Calculated properties

r²SCAN gives K2SrSnI6 (C2) a crystal density of 3.63 g/cm^3 and an atomization energy per atom of 2.83 eV atom⁻¹.